Calculated properties

According to SevenNet-0 (machine-learned potential), a v<sub>Sc</sub><sup>0</sup> center (site 1 of 2) in Sc<sub>3</sub>GaAl<sub>2</sub>N<sub>6</sub> in No. 164 (48-atom cell, μ<sub>i</sub> = μ<sub>i</sub>(pure element)) has a formation energy of 7.04 eV.
At the LDA level, a v<sub>Li</sub><sup>0</sup> center in LiRhGa<sub>2</sub> in No. 225 (64-atom cell, μ<sub>i</sub> = μ<sub>i</sub>(pure element)) (remark: doubtful: it includes the strain energy of another functional's geometry) shows a formation energy of 0.83 eV.